Computed values

## Li2CdSiO4 (space group #121)
r²SCAN, for one domain at 0 K results
size of the longitudinal piezoelectric coefficient d along c: 0.0 pC/N